a free-standing (101) film of 6 cation layers cut from anatase (I41/amd) TiO2, 2×1 cell, bare, doped with 1 Mg for Ti and 1 O vacancy per 39 Å² cell, dopants in the second cation layer / r²SCAN+rVV10 (remark: not checked against measurements) / average ECN of Mg: 4.9 / average nearest-neighbor bond length of Mg: 1.998 Å / average Bader charge of Mg: 1.69 e / shortest Mg–V_O distance: 2.04 Å / mean change in the vectors of bonds distant from the dopant sites: 0.03 Å